* YBiMo2N6 in C2/c: LDA (remark: doubtful: it includes the strain energy of another functional's geometry) ΔH_mix relative to YMoN₃ (C2/c) and BiMoN₃ (C2/c) -19.65 meV/atom